Calculated properties

[PBE+D3(BJ)] YTaCl8 in P2: average Cl nearest-neighbor distance = 2.397 Å
[PBE+D3(BJ)] HfTiCl8 in P2: average Cl nearest-neighbor distance = 2.339 Å
[PBE+D3(BJ)] NbCl4 in C2/m: average Cl nearest-neighbor distance = 2.396 Å